Computed values

crystal & symmetry & case & method & G0W0 class margin [eV] & signed inversion gap at the G0W0 level (negative when bands are inverted) [eV] \\
\hline
Ru3Sn4Sb3 (ruthenium tin antimonide) & Im-3m & start: HSE06 & G0W0@HSE06 with spin-orbit coupling & 0.90 & 0.90 \\